With DFT-r2SCAN, we obtain for CaLa$_2$Cu$_2$ (P4/mbm, tetragonal) an electrons per atom (filled shells, La 5d) of 2.6, a band centre from the Fermi level (filled shells, La 5d) of -1.49 eV, an electrons per atom (filled shells, La 4f) of 0.1, a band centre from the Fermi level (filled shells, La 4f) of -1.42 eV, an electrons per atom (filled shells, Cu 3d) of 9.7 and a band centre from the Fermi level (filled shells, Cu 3d) of -3.15 eV. With DFT-r2SCAN, we obtain for Y$_2$RuIr$_3$Ga$_4$ (P$\bar{4}$m2, tetragonal) an electrons per atom (filled shells, Y 4d) of 1.8, a band centre from the Fermi level (filled shells, Y 4d) of -2.78 eV, an electrons per atom (filled shells, Ru 4d) of 7.5, a band centre from the Fermi level (filled shells, Ru 4d) of -1.83 eV, an electrons per atom (filled shells, Ir 5d) of 8.1 and a band centre from the Fermi level (filled shells, Ir 5d) of -2.64 eV. With DFT-r2SCAN, we obtain for HfZr$_2$Rh (Cmcm, orthorhombic) an electrons per atom (filled shells, Hf 5d) of 2.8, a band centre from the Fermi level (filled shells, Hf 5d) of -1.76 eV, an electrons per atom (filled shells, Zr 4d) of 3.1, a band centre from the Fermi level (filled shells, Zr 4d) of -1.64 eV, an electrons per atom (filled shells, Rh 4d) of 8.3 and a band centre from the Fermi level (filled shells, Rh 4d) of -3.22 eV. With DFT-r2SCAN, we obtain for Sc$_2$Ni$_{15}$Cu$_2$ (R$\bar{3}$m, rhombohedral) an electrons per atom (filled shells, Sc 3d) of 1.8, a band centre from the Fermi level (filled shells, Sc 3d) of -2.54 eV, an electrons per atom (filled shells, Ni 3d) of 8.8, a band centre from the Fermi level (filled shells, Ni 3d) of -2.10 eV, an electrons per atom (filled shells, Cu 3d) of 9.8 and a band centre from the Fermi level (filled shells, Cu 3d) of -2.98 eV. With r2SCAN+rVV10, we obtain for BaAgBiCl$_6$ (P$\bar{3}$1c, trigonal) an electrons per atom (filled shells, Bi 6p) of 1.9, an electrons per atom (filled shells, Cl 3p) of 5.6 and a band centre from the valence band top (filled shells, Cl 3p) of -2.34 eV. With DFT-r2SCAN, we obtain for KAg$_2$SnF$_8$ (P2/m, monoclinic) an electrons per atom (filled shells, K 3p) of 6.0, a band centre from the valence band top (filled shells, K 3p) of -10.78 eV, an electrons per atom (filled shells, Ag 4d) of 9.6, a band centre from the valence band top (filled shells, Ag 4d) of -1.58 eV, an electrons per atom (filled shells, Sn 5s) of 0.5 and a band centre from the valence band top (filled shells, Sn 5s) of -7.60 eV. Calculations on Pd8Al2Se (P4/mmm) with DFT-r2SCAN yield an electrons per atom (filled shells, Pd 4d) of 9.3, a band centre from the Fermi level (filled shells, Pd 4d) of -3.00 eV, an electrons per atom (filled shells, Al 3p) of 1.9, a band centre from the Fermi level (filled shells, Al 3p) of -4.01 eV, an electrons per atom (filled shells, Se 4p) of 4.3 and a band centre from the Fermi level (filled shells, Se 4p) of -5.46 eV. Calculations on Mg$_{14}$MnTiO$_{16}$ (Pmmm, orthorhombic) with r2SCAN+U yield an electrons per atom (filled shells, Mn 3d) of 5.2, a band centre from the valence band top (filled shells, Mn 3d) of -4.55 eV, an electrons per atom (filled shells, Ti 3d) of 2.7, a band centre from the valence band top (filled shells, Ti 3d) of -1.88 eV, an electrons per atom (filled shells, O 2p) of 5.5 and a band centre from the valence band top (filled shells, O 2p) of -5.99 eV. With DFT-r2SCAN, we obtain for Ca$_2$RhPtP$_2$ (Pmc2$_1$, orthorhombic) an electrons per atom (filled shells, Rh 4d) of 8.6, a band centre from the Fermi level (filled shells, Rh 4d) of -2.35 eV, an electrons per atom (filled shells, Pt 5d) of 9.1, a band centre from the Fermi level (filled shells, Pt 5d) of -3.81 eV, an electrons per atom (filled shells, P 3p) of 4.1 and a band centre from the Fermi level (filled shells, P 3p) of -3.47 eV. With DFT-r2SCAN, we obtain for NiAl$_2$Si (Pnma, orthorhombic) an electrons per atom (filled shells, Ni 3d) of 8.9, a band centre from the Fermi level (filled shells, Ni 3d) of -3.16 eV, an electrons per atom (filled shells, Al 3p) of 2.2, a band centre from the Fermi level (filled shells, Al 3p) of -5.11 eV, an electrons per atom (filled shells, Si 3p) of 2.9 and a band centre from the Fermi level (filled shells, Si 3p) of -4.35 eV. With DFT-r2SCAN, we obtain for L12 CoPt$_3$ an electrons per atom (filled shells, Co 3d) of 7.5, a band centre from the Fermi level (filled shells, Co 3d) of -2.79 eV and an electrons per atom (filled shells, Pt 5d) of 9.0. With r2SCAN+rVV10, we obtain for C$_2$HAgN$_4$O$_2$ (P2$_1$/c, monoclinic) an electrons per atom (filled shells, Ag 4d) of 9.8, a band centre from the valence band top (filled shells, Ag 4d) of -1.69 eV, an electrons per atom (filled shells, C 2p) of 2.2, a band centre from the valence band top (filled shells, C 2p) of -5.61 eV, an electrons per atom (filled shells, O 2p) of 4.4 and a band centre from the valence band top (filled shells, O 2p) of -4.23 eV. Calculations on PdCu$_{14}$As (Amm2, orthorhombic) with DFT-r2SCAN yield an electrons per atom (filled shells, As 4p) of 3.9 and a band centre from the Fermi level (filled shells, As 4p) of -5.08 eV. With r2SCAN+U, we obtain for MnNb$_4$O$_{12}$ (P1, triclinic) an electrons per atom (filled shells, Mn 3d) of 4.8, a band centre from the valence band top (filled shells, Mn 3d) of -3.91 eV, an electrons per atom (filled shells, Nb 4d) of 2.5, a band centre from the valence band top (filled shells, Nb 4d) of -3.65 eV, an electrons per atom (filled shells, O 2p) of 4.8 and a band centre from the valence band top (filled shells, O 2p) of -2.47 eV. Calculations on Zr4IrAl (I422) with DFT-r2SCAN yield an electrons per atom (filled shells, Zr 4d) of 3.0, a band centre from the Fermi level (filled shells, Zr 4d) of -1.44 eV, an electrons per atom (filled shells, Ir 5d) of 8.0, a band centre from the Fermi level (filled shells, Ir 5d) of -3.21 eV, an electrons per atom (filled shells, Al 3p) of 2.4 and a band centre from the Fermi level (filled shells, Al 3p) of -2.29 eV. With DFT-r2SCAN, we obtain for La$_4$Ru$_2$Sn (Cc, monoclinic) an electrons per atom (filled shells, La 5d) of 2.1, a band centre from the Fermi level (filled shells, La 5d) of -1.81 eV, an electrons per atom (filled shells, La 4f) of 0.2, a band centre from the Fermi level (filled shells, La 4f) of -1.51 eV, an electrons per atom (filled shells, Ru 4d) of 7.4 and a band centre from the Fermi level (filled shells, Ru 4d) of -1.91 eV.